Q: What does ωB97M-V//ωB97X-D3(BJ) give for the homogeneous gas-phase protolytic reaction between TiI4 and N2H4 producing Ti(NH2NH)I3 and HI (remark: this method missed its lab check on transition metals' reaction enthalpies)?
A: The ΔrH(298 K) is -22.4 kJ mol⁻¹, the Gibbs free energy of reaction at 100 °C and 1 bar is -24.0 kJ mol⁻¹, the Gibbs free energy of reaction at 200 °C and 1 bar is -25.2 kJ mol⁻¹, the Gibbs free energy of reaction at 300 °C and 1 bar is -26.7 kJ mol⁻¹ and the Gibbs free energy of reaction at 400 °C and 1 bar is -28.4 kJ mol⁻¹.

Task: estimate the r2SCAN-D4//PBE0-D3(BJ) result for the gas-phase reaction Li(OMe) → LiH + HCHO (remark: not checked against measurements).
Answer: ΔH_rxn at 298 K 236.1 kJ mol⁻¹

Task: estimate the ωB97M(2)//PBE0-D3(BJ) result for the gas-phase reaction Al(CH3)ClF → Al(CH3)Cl + F (remark: not checked against measurements).
Answer: ΔrH(298 K) 653.2 kJ mol⁻¹

Q: What does PW6B95-D3(BJ)//ωB97X-D3(BJ) give for the gas-phase silylation WF6 + Si2H6 → W(SiH3)F5 + SiH3F (remark: not checked against measurements)?
A: The ΔrH(298 K) is 32.0 kJ mol⁻¹.

Q: What does r2SCAN-D4//PBE0-D3(BJ) give for the gas-phase reaction Pb(OiPr)2 → Pb(OH)(OiPr) + propene (remark: not checked against measurements)?
A: The ΔH_rxn at 298 K is 63.5 kJ mol⁻¹.

Task: estimate the r2SCAN-D4//PBE0-D3(BJ) result for the gas-phase reaction Se(NHtBu)2 → Se(NH2)(NHtBu) + Me2C=CH2 (remark: not checked against measurements).
Answer: ΔH_rxn at 298 K 72.1 kJ mol⁻¹

Task: estimate the ωB97M-V//PBE0-D3(BJ) result for the gas-phase reaction In(NEt2) → InH + EtN=CHMe (remark: not checked against measurements).
Answer: ΔH_rxn at 298 K 125.1 kJ mol⁻¹, reaction free energy at 298 K and 1 bar 77 kJ mol⁻¹, reaction free energy at 500 K and 1 bar 43 kJ mol⁻¹ and reaction free energy at 700 K and 1 bar 10 kJ mol⁻¹

Q: What does ωB97M(2)//PBE0-D3(BJ) give for the gas-phase reaction TeHEt → Te + C2H6 (remark: not checked against measurements; spin-orbit coupling is treated only roughly)?
A: The ΔH_rxn at 298 K is 70.9 kJ mol⁻¹.

Task: estimate the PBE0-D3(BJ)//ωB97X-D3(BJ) result for the gas-phase silylation Pt(MeCp)(CH3)3 + Si2H6 → Pt(MeCp)(SiH3)(CH3)2 + SiH3CH3 (remark: not checked against measurements).
Answer: ΔrH(298 K) -114.3 kJ mol⁻¹

Q: What does ωB97M-V//ωB97X-D3(BJ) give for the gas-phase reaction between Ga(CH3)3 and SiCl2 yielding the insertion product Ga(SiCl2CH3)(CH3)2?
A: The ΔrH(298 K) is -168.4 kJ mol⁻¹, the Gibbs free energy of reaction at 100 °C and 1 bar is -110.9 kJ mol⁻¹, the Gibbs free energy of reaction at 200 °C and 1 bar is -94.8 kJ mol⁻¹, the Gibbs free energy of reaction at 300 °C and 1 bar is -78.8 kJ mol⁻¹ and the Gibbs free energy of reaction at 400 °C and 1 bar is -62.9 kJ mol⁻¹.

Q: What does PW6B95-D3(BJ)//ωB97X-D3(BJ) give for the homogeneous gas-phase protolytic reaction between CuCl and N2H4 producing Cu(NH2NH) and HCl (remark: the same calculation in ωB97M-V missed its lab check on transition metals' reaction enthalpies)?
A: The ΔrH(298 K) is 140.6 kJ mol⁻¹.

Task: estimate the PBE0-D3(BJ) result for the gas-phase reaction Pb(NEtMe)4 → PbH(NEtMe)3 + MeN=CHMe (remark: not checked against measurements).
Answer: ΔH_rxn at 298 K 59.8 kJ mol⁻¹ and entropy change of the reaction at 298 K and 1 bar 187 J/(mol K)

Task: estimate the CCSD(T)//PBE0-D3(BJ) result for the gas-phase reaction CH3CHCHCCH → CH3CHCCCH + H (remark: not checked against measurements).
Answer: ΔrH(298 K) 429.2 kJ mol⁻¹

Task: estimate the PBE0-D3(BJ) result for the gas-phase reaction Ir(EtCp)(cod) + H2 → IrH(cod) + EtCpH (cod: 1,5-cyclooctadiene) (remark: not checked against measurements).
Answer: ΔH_rxn at 298 K 236.5 kJ mol⁻¹ and entropy change of the reaction at 298 K and 1 bar 86 J/(mol K)

Q: What does CCSD(T)//PBE0-D3(BJ) give for the gas-phase reaction Zn(N(CH3)2)(C2H5) → Zn(N(CH3)2) + C2H5 (remark: not checked against measurements)?
A: The ΔrH(298 K) is 304.8 kJ mol⁻¹.

Task: estimate the ωB97M(2)//PBE0-D3(BJ) result for the gas-phase reaction SiH(NMe2)3 + NH3 → Si(NH2)(NMe2)3 + H2.
Answer: ΔH_rxn at 298 K -53.7 kJ mol⁻¹

Task: estimate the RPBE//PBE0-D3(BJ) result for the gas-phase reaction cyclo[C(CH3)CH2CH2CH2CH2CH] → cyclo[C(CH3)CH2CH2CH2CHCH] + H (remark: not checked against measurements).
Answer: ΔrH(298 K) 313.6 kJ mol⁻¹

Q: What does PBE0-D3(BJ) give for the gas-phase reaction Te(OEt)2 + NH3 → Te(NH2)(OEt) + EtOH (remark: not checked against measurements)?
A: The ΔH_rxn at 298 K is 6.3 kJ mol⁻¹ and the entropy change of the reaction at 298 K and 1 bar is 36 J/(mol K).

Q: What does r2SCAN-D4//ωB97X-D3(BJ) give for the gas-phase abstraction Ir(MeCp)(cod) + OH → Ir(cyclo[CH2CH2CHCHCH2CHCHCH])(MeCp) + H2O (cod: 1,5-cyclooctadiene) (remark: the same calculation in ωB97M-V missed its lab check on transition metals' reaction enthalpies)?
A: The ΔrH(298 K) is -118.1 kJ mol⁻¹.

Task: estimate the ωB97M-V//ωB97X-D3(BJ) result for the gas-phase reaction Hf(CH3O)3Cp + Si(NH2)4 → Hf(NHSi(NH2)3)(CH3O)3 + CpH (second reactant: a molecular model of an amino group; surface modeled: silicon nitride) (remark: not checked against measurements; the new group bends back onto the metal, which a surface may not allow).
Answer: ΔrH(298 K) 28.7 kJ mol⁻¹, Gibbs free energy of reaction at 100 °C and 1 bar 26.7 kJ mol⁻¹, Gibbs free energy of reaction at 200 °C and 1 bar 26.9 kJ mol⁻¹, Gibbs free energy of reaction at 300 °C and 1 bar 27.3 kJ mol⁻¹ and Gibbs free energy of reaction at 400 °C and 1 bar 27.8 kJ mol⁻¹

Task: estimate the rev-vdW-DF2//PBE0-D3(BJ) result for the gas-phase reaction cyclo[CH(CH3)CH2CH2CH2CH2] → cyclo[CH2CH2CH2CH2CH] + CH3.
Answer: ΔrH(298 K) 349.5 kJ mol⁻¹

Q: What does r2SCAN-D4//PBE0-D3(BJ) give for the gas-phase reaction Mo(NEtMe)4 → MoH(NEtMe)3 + MeN=CHMe (remark: not checked against measurements; a ground state's spin is unsure)?
A: The ΔH_rxn at 298 K is 142.8 kJ mol⁻¹.

Task: estimate the PBE0-D3(BJ) result for the gas-phase reaction Mo(OiPr)5 → MoH(OiPr)4 + Me2CO (remark: not checked against measurements).
Answer: ΔH_rxn at 298 K 165.9 kJ mol⁻¹ and entropy change of the reaction at 298 K and 1 bar 199 J/(mol K)

Q: What does CCSD(T)//ωB97X-D3(BJ) give for the gas-phase protolysis MoO2Cl2 + (CH3)3CNH2 → MoO2((CH3)3CNH)Cl + HCl (remark: the same calculation in ωB97M-V missed its lab check on transition metals' reaction enthalpies)?
A: The ΔrH(298 K) is 11.2 kJ mol⁻¹.